DFT results

AgCuSnTe3 (P21/m) by SevenNet-l3i5 (machine-learned potential) (remark: without LO-TO splitting) => maximum zone-center phonon frequency (no LO-TO splitting) 172 cm⁻¹
PbBiPO6 (P312) by DFT (PBEsol) (remark: without LO-TO splitting) => maximum zone-center phonon frequency (no LO-TO splitting) 686 cm⁻¹